According to RPBE//rev-vdW-DF2, the reaction Mo(N(CH3)2)4* → Mo(CH3NCH2)(N(CH3)2)3* + H* on Mo(110) precovered with 9.1 C per nm² (1.75 nm² cell) (remark: the surface itself rearranges; the layer rearranges into a lower form than its reference; it may split as it lands; the layer has a lower arrangement that the search missed; counts from the reactant's rearranged layer; may include a further rebuilding of the surface) has a barrier height from the adsorbed reactant to the transition state of 0.88 eV.

According to RPBE//rev-vdW-DF2, the reaction HCO* → CO* + H* on Al/Ni-terminated NiAl(110) (remark: not checked against measurements) has a reaction energy for separately adsorbed reactants and products of -0.65 eV.

At the PBE0-D3(BJ) on r2SCAN+rVV10 geometries level, the reaction Ge-S + H2O → Ge-OH + H-S of one molecule with one Ge-S bond in amorphous GeS2 (at one 2.23 Å bond picked as typical, with the attacked Ge bonded to 4 S, and the leaving S to 2 Ge at an angle of 109° to the bond) (remark: the same calculation in r2SCAN+rVV10 missed its lab check on reaction energies; a learned potential made the glass) shows a reaction energy relative to the gas-phase molecule and the pristine glass (negative = exothermic) of 0.53 eV.

According to r2SCAN+rVV10//rev-vdW-DF2, adsorbed NH2 + adsorbed O → adsorbed NH + adsorbed OH on Si-terminated C54-TiSi2(111) (remark: the same calculation in rev-vdW-DF2 missed its lab check; the surface itself rearranges) has an E_TS − E_IS, with the reactants adsorbed separately as the initial state of 0.99 eV.

At the PBE0-D3(BJ)//ωB97X-D3(BJ) level, the gas-phase ligand exchange Si(CH3)3(N(CH3)2) + BH3 → SiH(CH3)3 + BH2N(CH3)2 (remark: not checked against measurements) shows a ΔH‡ (298 K, singlet path, vs. separated reactants) of -50.3 kJ/mol.

At the r2SCAN level, orthorhombic Sc3NiC4 (space group Immm, No. 71) (r²SCAN geometry, a < b < c setting) shows a ρ₀λ product along a (constant mean free path approximation) of 19.1 ×10⁻¹⁶ Ω m², a ρλ along the b axis at constant λ of 25.5 ×10⁻¹⁶ Ω m², a ρλ along the c axis at constant λ of 62.0 ×10⁻¹⁶ Ω m² and a product of bulk resistivity and electron mean free path ρ_0λ (constant λ, conductivity averaged over directions) of 27.9 ×10⁻¹⁶ Ω m².

At the r2SCAN+rVV10//rev-vdW-DF2 level, the (211) surface plane of tetragonal MoSi2 (moly disilicide) (space group I4/mmm, No. 139) (outer planes as cut: Si/Mo/Si/Si at depths of 0.0/0.5/0.9/1.4 Å, axes: 3.2 × 3.2 × 7.9 Å) (remark: not checked against measurements) shows a work function of 4.59 eV. Experimentally, MoSi2 (I4/mmm) has a work function of 4.73 eV.

According to r2SCAN, an O atom (bonded to 3 In and 1 Zn; 3.88 Å from the defect) at interstitial H (charge +1; as a hydroxyl; nearest metals Ga at 2.4 Å, Zn at 2.6 Å, In at 2.6 Å, Ga at 3.1 Å and Ga at 3.5 Å) in amorphous In-Ga-Zn oxide (In:Ga:Zn = 1:1:4) (remark: not checked against measurements; a learned potential made the glass; without the cell's charged background, about 0.2 eV higher per unit of positive charge; with the core hole its sign may differ) has an initial-state O 1s core-level shift (CLS) from the mean O binding energy in the defect-free film of -0.12 eV and an O 1s BE shift (initial state only, same atom, defective minus pristine) of 0.18 eV.

According to PBEsol, the Σ21 (111) twist grain boundary in fcc Ir (remark: not checked against measurements) has an interfacial work of separation of 4.45 J/m2.

According to ωB97X-D3(BJ), an intermediate complex in the gas-phase oxidative addition reaction of Rh(CH2CHCH2)(CO)2 with H2 yielding RhH2(CH2CHCH2)(CO)2 (singlet state, after bond formation but before bond cleavage) has an entropy change from the isolated reactants at 298 K and 1 bar of -109.3 J/(mol K) and a q_Hirshfeld (first reactant fragment) of 0.01 e.

At the r2SCAN+rVV10 level, the etch step Cl(g) → Cl (on its neighbour Si), with the surface's Ge-Si parted (the first reaction of Cl• near the Ge-Si dimer bond of (*Si)2(*SiCl)GeCl) on Si0.5Ge0.5(100) (2×1) reconstruction with one Cl on each atom of the dimers (site with one Si atom initially bonded to one Cl (2.04 Å) and three Ge (2.38, 2.39, 2.46 Å), 1.22 nm² surface cell) (remark: a structure isn't fully relaxed; its electronic state is in doubt; one random arrangement of the alloy) shows a product-state length of the new Si-Cl bond of 2.09 Å.

At the HSE06 on r2SCAN+rVV10 geometries level, a substrate-free HfO2 film with a thickness of 6 cation layers, cut parallel to the (100) plane of the polar Pca21 crystal (bulk P along [001], HF surface density of 2 per 25 Å² on each of the two faces) (remark: not checked against measurements; sensitive to the arrangement of H; the k-mesh can miss a band edge) shows an average bulk-based EA of the two surfaces of 2.25 eV.

At the HSE06 level, interstitial Ta in 2H-MoS2 (space group P63/mmc) (remark: a lower state may be missing; a further charge may be stable; this method missed its lab check) shows a lowest stable charge state of -1 e.

According to HSE06-D3(BJ)//r2SCAN+rVV10 with a CCSD(T) cluster correction, the reaction Cl* + H* → HCl(g) (recombinative desorption) at neighbouring atoms of two dimers in one row (Si-Cl and Sn-H) on Si(001)-(2×1) with all other surface sites capped by H (in-plane supercell area 2.36 nm²) (remark: r2SCAN+rVV10 missed its lab check on barriers; the saddle may be that of another motion) has an E_a of 2.31 eV and a reverse activation energy from the adsorbed products of 0.04 eV.

At the RPBE//rev-vdW-DF2 level, the reaction 2 Ru(acac)3(g) + 12 SiH2Cl2(g) → Ru2Si3(s) + 9 SiCl2(g) + 9 C2H2(g) + 12 CO(g) + 21 H2(g) + 6 HCl(g) (acac: acetylacetonate) (remark: this method missed its lab check, putting depositions too far uphill) shows a reaction energy (electronic) of 46.87 eV, a Gibbs free energy of reaction at 200 °C and 1 bar partial pressure of each gas of 12.33 eV, a Gibbs free energy of reaction at 300 °C and 1 bar partial pressure of each gas of 6.20 eV and a Gibbs free energy of reaction at 400 °C and 1 bar partial pressure of each gas of 0.05 eV.

At the PBE0-D3(BJ)//ωB97X-D3(BJ) level, the gas-phase dissociative electron attachment e⁻ + Ti(OiPr)2 → Ti(OiPr) + OiPr⁻ (remark: not checked against measurements; a ground state's spin is unsure) shows a minimum energy thermochemically required for the reaction at 0 K of 3.22 eV.

According to PBEsol on r2SCAN geometries, slip by 1/2[1-10] on (110) in Rh (space group Fm-3m) (remark: not checked against measurements) has a γ_us (normal relaxation only) of 1228 mJ/m².

According to HSE06, a hydrogen interstitial defect in h-boron nitride (space group P63/mmc, No. 194) (at the measured lattice, charge 0, spin 1/2, about C3v symmetry, nucleus: B with 1 H at 1.37 Å and 3 N at 1.48 Å, 1.37 Å from the atom with the most spin) (remark: this charge is never the stable one) has a C_Q(¹¹B) of 1.94 MHz, a η of 0.00, a Voronoi spin population of the atom of 0.023 electrons, a spin-up minus spin-down s occupation in the atom's PAW sphere of -0.003 electrons and a N_p↑ − N_p↓ in the atom's PAW sphere of 0.035 electrons.

According to DD-PBE0, a V_O+2H complex in a-InGaO (In:Ga = 1:2) (averaged over sites) (remark: a learned potential made the glass; not checked against measurements) has a (2+/0) CTL below the CBM of 0.06 eV and an E_C − ε(+2/0) after any downhill hop in each charge state of 0.11 eV.

According to HSE06 + Boltzmann transport with a constant relaxation time, tetragonal Nb5Ge3 (space group I4/mcm, No. 140) (cell and coordinates from the r²SCAN meta-GGA) (remark: the same calculation in r2SCAN missed its lab check on Hall coefficients for a constant mean free path) has a normal Hall coefficient at 295 K (low field along a, negative for n-type conduction) of -11.0 ×10⁻¹⁰ m³/C, an initial slope dρ_H/dB of the ordinary Hall resistivity at 295 K for B ∥ c (negative if electron-like) of -4.93 ×10⁻¹⁰ m³/C and a direction-averaged initial slope dρ_H/dB of the ordinary Hall resistivity at 295 K (negative if electron-like) of -9.00 ×10⁻¹⁰ m³/C.

At the transition-state theory on rev-vdW-DF2//r2SCAN+rVV10 level, the reaction Ru(EtCp)2 → C14H17Ru* + H* (by C-H scission; Ru(EtCp)2 = bis(ethylcyclopentadienyl)ruthenium) at a full inhibitor layer of benzotriazole (bound by benzotriazole → C6H5N3*; 1.9 per nm²), less one molecule per cell, on bare Ru(0001) surface (1.57 nm² supercell, gas pressure 10 Pa) (remark: not checked against measurements; with estimated vibrations) shows an E_a(from adsorbed state, 250 °C) in the Arrhenius rate law of 0.09 eV, a decadic logarithm of the rate coefficient in s⁻¹ for reaction out of the adsorbed state at 250 °C of 12.2, a decadic logarithm of the reverse reaction rate constant, k in s⁻¹, at 250 °C of 6.9 and a log10 of the reaction probability at 250 °C of 0.0.

At the r2SCAN-D4//ωB97X-D3(BJ) level, the gas-phase dissociative ionization e⁻ + Te(SiMe3)F → Te(SiMe3)⁺ + F + 2 e⁻ (remark: not checked against measurements) shows a minimum energy thermochemically required for the reaction at 0 K of 11.28 eV.

According to ωB97M-V/SMD//B3LYP-D4, Si–Ge bond cleavage in SiH2F-GeH3 (a cluster model of SiGe) by OH⁻ in aqueous solution (1 M etchant, 3 more waters treated explicitly, associative channel) (remark: this method missed its lab check; rough, as its top isn't a saddle; ωB97M-V's barriers for Ge and SiGe are far above those from measured etch rates) has a gas-phase electronic term ΔE‡_gas of the Gibbs energy of activation at 25 °C of -13.2 kJ/mol, a continuum solvation component of the Gibbs free energy barrier at 25 °C of -5.9 kJ/mol, a ZPE contribution to ΔG‡ at 25 °C of 6.7 kJ/mol, a thermal enthalpy term ΔH‡_therm of the Gibbs energy of activation at 25 °C of 2.6 kJ/mol and a −TΔ‡S (25 °C) of 44.5 kJ/mol.

According to HSE06 (partly with r2SCAN force constants) + T-matrix and Boltzmann transport, a phosphorus interstitial defect in alpha-aluminum(III) oxide (space group R-3c, No. 167) (q = +3, defect density 1×10²⁰ cm⁻³, without phonon-carrier scattering) (remark: the same calculation in r2SCAN missed its lab check on dopants that give free carriers; the defect's scattering is probably a little low) has a κ_L (⊥ c, 300 K) of 25.7 W/(m K) and a κ_L ∥ c at 300 K of 26.9 W/(m K).